When Ta₂W₃Sn intermetallic [Cmmm] is calculated with LDA, the DOS within ~0.2 eV of E_F is 0.603 states/eV per atom.